## Ru(CH3)Cp(CO)2 adsorbed on Ru(0001) precovered with 6.3 CH3 per nm², lateral cell area: 1.59 nm²
rev-vdW-DF2 results
remark: the layer rearranges into a higher form than its reference, and a lower one may exist; the search may have missed a lower arrangement of the layer
shortest bond from adsorbate Ru to surface Ru: 2.84 Å
shortest bond from adsorbate C to surface Ru: 2.09 Å
shortest bond from adsorbate O to surface Ru: 2.13 Å
longest Ru-C bond length within the adsorbate: 2.35 Å
longest C-C bond length within the adsorbate: 1.45 Å
C-O bond length within the adsorbate: 1.26 Å